Computed values

gaseous SnMe2I, name: iododimethyltin / binary-encounter-Bethe (BEB) theory on Hartree-Fock orbitals with an ωB97M-V threshold (remark: not checked against measurements) / σ_ion (total, electron impact, 50 eV) 15.3 Å² / σ_ion (total, electron impact, 70 eV) 15.3 Å² / σ_ion (total, electron impact, 100 eV) 14.2 Å² / σ_ion (total, electron impact, 200 eV) 10.5 Å² / σ_ion (total, electron impact, 500 eV) 5.84 Å² / σ_ion (total, electron impact, 1000 eV) 3.47 Å²
gas-phase dissociation Si(OMe)3(StBu)⁺ → Si(OMe)2(StBu)⁺ + OCH3 / ωB97M-V//ωB97X-D3(BJ) (remark: not checked against measurements) / ΔE_diss(0 K) 2.59 eV
gas-phase CF2⁺ production via e⁻ + C2HF3 → CF2⁺ + CHF + 2e⁻, parent molecule: trifluoroethylene / B2GP-PLYP-D3(BJ)//ωB97X-D3(BJ) (remark: this method's mean absolute error is over its lab check's limit) / thermochemical threshold at 0 K 15.96 eV
anion-substituted rock-salt GaN with O on 12.5% of the anion sublattice and compensating vacancies on 4.17% of the cation sublattice, Ga46N42O6 supercell, zero stress / DFT (r2SCAN) (remark: the same calculation in r2SCAN+rVV10 missed its lab check) / relative energy (wurtzite phase = 0) 811.7 meV per formula unit
clean RuAl(110), O atom (bonded to H and O, and to Ru of the surface) of intact adsorbed H2O2, surface concentration Γ = 1.00 nm⁻² / r2SCAN on r2SCAN+rVV10 geometries (remark: at best metastable, as a reacted form is lower) / ground-state q_Bader(O) -0.70 e / Bader charge on core-ionised O, counting the hole's positive charge -0.57 e / change in adsorbate Bader electron population from the ground state to the core-hole state (overestimates electron transfer) 0.78
VSi2 (space group P6222), 0.2 at.% excess Si / RPBE + transition-state theory with r2SCAN vibrations (remark: the same calculation in r2SCAN missed its lab check on diffusion in compounds; leaves out a mechanism that could be faster; a lower path may exist) / activation energy for net-transport (non-tracer) diffusion of Si along the c axis at 300 °C 3.57 eV / log₁₀ of the c-axis Si diffusivity for net mass transport (not the tracer diffusivity) in cm²/s at 100 °C -47.6 / log₁₀ of the c-axis Si diffusivity for net mass transport (not the tracer diffusivity) in cm²/s at 300 °C -30.7 / log₁₀ of the c-axis Si diffusivity for net mass transport (not the tracer diffusivity) in cm²/s at 400 °C -26.1
GaSb (gallium antimonide) (space group F-43m), shifted antiphase boundary (APB) on the (110) plane, after shear displacement parallel to the boundary plane, starting from the ideal structure / LDA on r2SCAN geometries (remark: not checked against measurements) / fault energy per unit area 554 mJ/m²
NiSi (nickel monosilicide) (space group Pnma), freestanding (010) thin film (t = 0.67 nm), 4 atomic layers thick, top surface covered by an ordered fluorine overlayer at 3.5 atoms nm⁻², T = 300 K, current ∥ [100] / DFT (r2SCAN) (remark: not checked against measurements) / G_ball/W (ΔE_F = -0.2 eV) 3.46 G₀/nm / G_ball/W (ΔE_F = -0.1 eV) 3.66 G₀/nm / G_ball/W (ΔE_F = +0.1 eV) 5.06 G₀/nm / G_ball/W (ΔE_F = +0.2 eV) 5.31 G₀/nm
tetragonal (P42/nmc) HfO2 with Ti on 12.5% of the cation sites, clamped to the polar phase's (111) plane at 0% biaxial strain, in its own lowest orientation, one quasi-random Hf28Ti4O64 cell / DFT-LDA (remark: not checked against measurements; the tetragonal cell is distorted, and is tetragonal only on average) / shortest lattice parameter of the pseudocubic cell 4.985 Å / intermediate pseudo-cubic cell parameter 5.013 Å / longest edge of the pseudocubic cell 5.149 Å
O3* → O2* + O* on EtCp-precovered Ru(0001) (1.3 EtCp/nm²), simulation cell of 1.59 nm² in the surface plane / harmonic transition-state theory on r2SCAN+rVV10//rev-vdW-DF2 (remark: the same calculation in rev-vdW-DF2 missed its lab check on clean surfaces' barriers; an adsorbed state may be short-lived; only a state on top of the layer, and a chemisorbed one may have been missed; no saddle, as the path falls straight to the products; may be too fast, as any rise to the separated fragments isn't counted; a reactant or product has no intact minimum; further bonds break past the saddle) / lg(k_rev/s⁻¹) at 300 °C, site-normalised, unit coverages 1.0
Si–N bond cleavage in the silicon nitride cluster model SiF3-N(SiH3)2 by two HF molecules in aqueous solution, associative mechanism, 3 additional explicit waters, preformed etchant complex at 1 mol/L / ωB97M-V/C-PCM//B3LYP-D4 (remark: this method missed its lab check) / G_rel of the reactant complex (RC) at 25 °C, with the infinitely separated reactants set to zero 36.5 kJ mol⁻¹ / G(TS1) − ΣG(isolated reactants) at 25 °C (Si–F bond formation and 2 H transfers) 51.4 kJ mol⁻¹ / free-energy difference at 25 °C (first intermediate, an adduct, minus separated reactants) 28.2 kJ mol⁻¹ / relative Gibbs energy of TS2 (hydrogen transfer, 25 °C, separated reactants as zero) 34.8 kJ mol⁻¹ / free energy of intermediate 2 (an adduct) with respect to the isolated reactants at 25 °C 15.3 kJ mol⁻¹ / Gibbs energy ΔG of transition state 3 (silicon–oxygen bond formation) at 25 °C with respect to the reactants at infinite separation 20.7 kJ mol⁻¹
Ge(100)-(2×1), SH + H on every dimer, non-alternating (all SH on the same side of the dimer row), reaction S-H* + Hf(NMe2)4 → S-Hf(NMe2)3* + HNMe2 (first ligand exchange), 1.28 nm² slab cell / HSE06-D3(BJ)//r2SCAN+rVV10 (remark: r2SCAN+rVV10 missed its lab check on barriers; a barrierless path may exist; the reference surface relaxed to a lower form) / activation energy from the adsorbed state 0.04 eV / saddle-point energy relative to the separated reactants -0.72 eV / energy barrier of the reverse surface reaction, from adsorbed products 0.96 eV / overall barrier height, largest energy difference between any state and a later, higher one, counting desorption 0.40 eV